A full inhibitor layer of phenylphosphonic acid (bound by PhPO3H2 + OH* → PC6H6O3* + H2O) on amorphous SiO2 with 4.1 OH/nm² (1.45 nm² periodic slab, molecular surface concentration 3.4 nm⁻²) was studied in r2SCAN+rVV10 (remark: one patch of a glass that a learned potential made; the slab has a lower form), where its ⟨d(O–Si)⟩ for bonds to the surface equals 1.62 Å, its mean charge of a molecule's largest adsorbed fragment from Bader analysis equals -0.84 e and its μ_cell(inhibited) − μ_cell(uninhibited), positive for the positive end outward equals 0.44 e Å.